Simulation summary

According to DFT-PBE, the (110) surface of YSc3InN5 [I4mm] (6.9 Å film) has a valence band maximum below the vacuum level of 3.5 eV. At the r2SCAN+D3(BJ)-ATM level, B at the Si position in GeSi2C2Sn [Cm] (1 in 10) shows a substitution energy E_sub of 0.8 eV. According to r2SCAN+D4, a sheet of Bi4Sb2Te9 [Cm] (1 layer) (remark: doubtful) has an electron affinity of 4.2 eV. According to MACE-MPA-0 (machine-learned potential), MoMn [Cmmm] has an average volume per atom of 14 Å³ per atom. According to DFT-PBE, BiInAsSb(11-20) [R3m] (8.2 Å film) has a DOS within ~0.2 eV of EF of 0.309 states/eV per atom. According to PET-MAD-S 1.6 (machine-learned potential), MgCdZn2S4(11-20) [P3m1] (5.9 Å film) has a γ_surf of 0.5 J/m2. At the optB88-vdW level, Si9C8N [Cm] (close pair) (remark: doubtful: it includes the strain energy of another functional's geometry) shows a pair interaction energy E_int (negative values indicate attraction) of 0.130 eV. At the DFT-PBEsol level, a neutral Ti monovacancy in tetragonal titanium hydride (under +1.6% of biaxial strain in the (001) plane, 24-atom cell) (remark: doubtful: the average over energy may be far from the value at the Fermi level itself, and can even change the other way) shows a DOS within ~0.4 eV of EF of 0.319 states/eV per atom.